Computed values

crystal; case; theory; remark; result
a-Hf0.65Al0.27Si0.08O1.865; -; r2SCAN+rVV10; a learned potential made the glass; "Cahill-Pohl minimum thermal conductivity at 300 K 0.99 W/(m·K); Cahill–Pohl κ_min(T → ∞) 1.1 W/(m·K); longitudinal sound speed c_L 5.14 km s⁻¹; shear-wave velocity V_S 2.70 km s⁻¹"
amorphous Al74Si18B8 oxynitride with 34% N; -; r2SCAN+rVV10; a learned potential made the glass; "Born effective charge averaged over Al atoms 2.72 e; Born effective charge averaged over B atoms 1.96 e; Born effective charge averaged over N atoms -2.19 e; Born effective charge averaged over O atoms -1.91 e; Born effective charge averaged over Si atoms 3.07 e"
a-La–Si–O (18.2 at.% La, 18.2 at.% Si and 63.6 at.% O); aluminum interstitial (Al_i), arithmetic mean over sites; r2SCAN meta-GGA; "the same calculation in HSE06 failed its lab check; a learned potential made the glass"; "(3+/2+) level relative to the valence band maximum 3.47 eV; (2+/+) level relative to the valence band maximum 3.06 eV; (3+/+) level relative to the valence band maximum 3.26 eV"
a-La0.58Hf0.42O1.71; -; r2SCAN+rVV10; "a learned potential made the glass; this method failed its lab check; its conductivities tend to be low"; "κ_AF(100 K) 0.414 W/(m·K); κ_AF(150 K) 0.548 W/(m·K); κ_AF(200 K) 0.639 W/(m·K); κ_AF(250 K) 0.701 W/(m·K); κ_AF(400 K) 0.792 W/(m·K); κ_AF(500 K) 0.818 W/(m·K)"
Ti0.58Mo0.24W0.06Si0.12 amorphous alloy; -; r2SCAN meta-GGA; "a learned potential made the glass; this method failed its lab check"; "total thermal conductivity at 300 K 5.12 W/(m·K); electron thermal conductivity at 300 K 4.43 W/(m·K); phonon contribution to the thermal conductivity at 300 K 0.69 W/(m·K)"
a-Si–N–O (40 at.% Si, 40 at.% N and 20 at.% O); carbon incorporated on the oxygen site (C_O), arithmetic mean over sites; HSE06 hybrid DFT; "this method failed its lab check in oxides; a learned potential made the glass"; "(2+/+) level relative to the valence band maximum 0.42 eV; (2+/+) level's depth below the conduction band minimum 4.26 eV; (+/0) level relative to the valence band maximum 1.32 eV; (+/0) level's depth below the conduction band minimum 3.37 eV; (0/-) level relative to the valence band maximum 2.18 eV; (0/-) level's depth below the conduction band minimum 2.50 eV"
a-SiBOxNy (Si:B = 66:34, O:N = 61:39); -; r2SCAN+rVV10; "a learned potential made the glass; the cells have voids"; "harmonic c_V at 100 K 0.231 J/(g K); harmonic c_V at 150 K 0.386 J/(g K); harmonic c_V at 200 K 0.526 J/(g K); harmonic c_V at 250 K 0.649 J/(g K); harmonic c_V at 300 K 0.755 J/(g K); harmonic c_V at 400 K 0.921 J/(g K)"
a-Zn0.46In0.35Ga0.19O1.27; -; r2SCAN+rVV10; a learned potential made the glass; "harmonic c_V at 500 K 0.496 J/(g K); harmonic c_V at 600 K 0.510 J/(g K)"